{"formula": "a-InGaZnO₄", "case": "O atom (bonded to 1 In and 2 Ga; 2.73 Å from the defect) at an O vacancy holding one H (charge -1; as H on metal; the missing O was bonded to 1 In, 2 Ga and 1 Zn; nearest metals Zn at 1.8 Å, Ga at 2.2 Å, Ga at 2.4 Å, In at 2.5 Å and Ga at 2.9 Å)", "xc": "LAK on r2SCAN geometries", "remark": "such values missed their lab check; a learned potential made the glass; it may ionize in a larger cell; metals trap two of the electrons, and in HSE06 such forms are almost never as stable as charge +1; includes a lasting rearrangement of the glass", "quadrupole coupling C_Q of ¹⁷O [MHz]": 4.59}
{"formula": "a-In–Ga–Zn–O with cation ratio In:Ga:Zn = 2:1:1", "case": "O atom (bonded to 2 In and 1 Ga at 1.92 to 2.11 Å), quenched, defect-free, sample ID 4", "xc": "HSE06 on r2SCAN geometries", "remark": "such values missed their lab check; a learned potential made the glass", "quadrupole coupling C_Q of ¹⁷O [MHz]": 4.90}